Calculated properties

| Compound | Space group | Case | Functional | Remark | Result |
|---|---|---|---|---|---|
| Mo(110) surface with a 1/2 ML (2×1) oxygen overlayer in threefold sites | - | S atom (in C4H9S; bonded to C, and to 3 Mo of the surface) of reacted BuSH (split into C4H9S (on Mo) and H (on Mo)), adsorption density 0.89 nm⁻² | r2SCAN on r2SCAN+rVV10 geometries | other products may be lower | net Bader charge of the sulfur atom in the ground state -0.51 e; atoms-in-molecules (AIM) charge on S with the core vacancy present and its charge counted -0.43 e; adsorbate Bader electron gain in the core-hole state (overstates charge transfer) 0.78 |
| Al2O3(0001) (α phase, clean surface) | - | surface Al atom (bonded to 5 O; 0.6 Å below the adsorbate-free surface's top heavy atom) beside reacted ZnEt2 (split into C2H5Zn (on O) and C2H5 (on Al)), adsorption density 0.73 nm⁻² | HSE06 ΔSCF on r2SCAN+rVV10 geometries | its lab check passed, but had no case like this; its calibration, in a metal, may not carry over; other products may be lower | Al 2p3/2 BE (vs. E_vac of the adsorbate-free surface, one-point calibration to experiment) 78.50 eV |
| Gd-doped rocksalt Al0.83Sc0.17N with 4.17% of the cation sites substituted | - | zero external stress, random alloy modelled by one Al38Sc8Gd2N48 SQS | DFT-PBEsol | the same calculation in r2SCAN+rVV10 missed its lab check | relative energy with respect to the wurtzite phase 178.3 meV per formula unit |
| AlN(0001), with NH2 on three in four of the top Al atoms and NH3 on the rest, after replacing 6.0 NH2 per nm² by Cl | - | 1.00 nm² cell | r2SCAN+rVV10 | a rebuilt layer, which a real surface needn't reach; the polar slab has an unscreened field | mean Bader charge of added Cl bonded to 1 Al -0.83 e; average Cl–Al bond length of added Cl bonded to 1 Al 2.164 Å |
| SiH4 on CO-covered, Si-terminated CoSi2(111) (CO coverage 3.6 nm⁻²) | - | slab cell with a surface area of 1.12 nm² | optB88-vdW//rev-vdW-DF2 | the same calculation in rev-vdW-DF2 missed its lab check on clean surfaces | adsorption energy E_ads (negative = bound) -0.35 eV; coverage-induced change in adsorption energy from the clean surface (positive if weaker) -0.09 eV |
| single gas-phase pair of neutral Li and Y atoms | - | lowest electronic state found, positive when Y carries the partial positive charge | scalar-relativistic r2SCAN | - | dipole at 2.4 Å internuclear separation -1.03 D |
| elementary step *CH2C(O)CHCCH → *CH2C(O)CHCC + *H over Sc/Si-terminated ScSi(010) (lattice parameters ordered c < a < b) | - | - | harmonic transition-state theory on optB88-vdW//rev-vdW-DF2 | the same calculation in rev-vdW-DF2 missed its lab check on barriers | log10(k_1/s⁻¹), forward step, T = 200 °C 4.3; log10(k_1/s⁻¹), forward step, T = 300 °C 5.9; log10(k_1/s⁻¹), forward step, T = 400 °C 7.1; 300 °C reverse rate constant per site at unit coverages, log10(k/s⁻¹) 5.7 |
| aqueous cleavage of the Al-O bond of [Al(OH)3-OSi(OH)3]⁻ (a cluster model of a silicate of Al) by HF with H3O⁺ | - | 3 extra explicit H2O, [preassociated etchant] = 1 M, via initial coordination of the entering group to the metal | ωB97M-V/SMD//B3LYP-D4 | this method missed its lab check; in ωB97M-V/SMD it lies below a neighboring minimum, so is no barrier from that side; includes the metal's uptake of water; the metal may hold too few waters; forms with a further bridge, which can be much lower, were left out | Gibbs free energy of the second transition state (H transfer) relative to the separated reactants at 25 °C -52.0 kJ mol⁻¹ |
| oxidation of the Si-H bond in the SiGe cluster model Si(GeH3)2F-H by aqueous peracetic acid | - | with 3 extra water molecules treated explicitly, 1 mol L⁻¹ etchant, oxidation via a multistep mechanism | LC-ωPBE-D3(BJ)/SMD//B3LYP-D4 | this method missed its lab check | Gibbs free energy of activation ΔG‡ at 25 °C for the greatest climb from the reactants or any previously reached minimum 106.5 kJ mol⁻¹; log10(k_Eyring/s⁻¹) per bond at 25 °C with 1 mol/L etchant -5.9 |
| anatase TiO2(101) without adsorbates | - | etch step CCl4(g) → CCl3 (near the surface, with no covalent bond to it) + Cl (on 1 Ti), where the CCl3 is held as a cation (CCl4 breaking its C-Cl bond), 1.16 nm² slab cell | RPBE//r2SCAN+rVV10 | not checked against measurements; the saddle may be that of another motion | forward activation barrier starting from the adsorbed reactant 1.37 eV; energy of the transition state relative to the isolated reactants 1.74 eV; reverse activation energy 0.22 eV; overall activation barrier (maximum energy increase from any state to a subsequent one) 1.74 eV |
| pristine Cu(111) | - | bis(ethylcyclopentadienyl)ruthenium adsorbed on a full inhibitor layer of pyrrole (bound by pyrrole → C4H4N* + ½ H2; 4.0 per nm²), less one molecule per cell,, in-plane cell area 1.48 nm² | optB88-vdW//r2SCAN+rVV10 | not checked against measurements | E_ads of the molecule (negative = bound) -1.25 eV |
| hafnium(IV) oxide | Pca21, #29 | silicon substitutional on hafnium next to a silicon substitutional on hafnium, charge 0, C1 symmetry, local vibrational mode: the highest of 2 found about its light atoms, mostly of atoms other than the defect's Si and Si | DFT-r2SCAN | its lab check passed, but had no case like this | harmonic vibrational frequency 838 1/cm; harmonic vibrational frequency (96-site supercell) 843 1/cm; ω_harm (both defect Si atoms as ³⁰Si instead of ²⁸Si) 837 1/cm; harmonic frequency ω with an O atom 1.72 Å away from the defect's Si labeled as ¹⁸O instead of ¹⁶O 812 1/cm |